Computed values

formula & space group & case & theory & calculated E_g^dir [eV] \\
\hline
SrCdOSe & P63mc & on the lattice of BaCdOSe & DD-RSH-CAM & 2.981 \\